First-principles data

We ran r²SCAN on ZrSi4C5 [R3m] and found that its energy of formation is -0.21 eV/atom.

We ran r2SCAN0 on ordered RuAsTe₀.₅Se₀.₅ [P1̄] (under 6 GPa pressure) and found that its theoretical smallest direct gap is 2.687 eV.

When Al2 Co5 Mo1 [R3̄m] is calculated with GGA-PBEsol (remark: doubtful), the volume is 11.7 Å³/atom.

When Bi1 I1 Mg2 [P4/mmm] is calculated with WC, the density of states within about 0.2 eV of the Fermi level is 0.328 states/eV per atom, the mean Fermi velocity is 5.508 10⁵ m/s, the elastic constant C11 is 43.30 GPa, the elastic constant C12 is 55.00 GPa, the elastic constant C13 is 15.13 GPa and the elastic constant C33 is 94.40 GPa.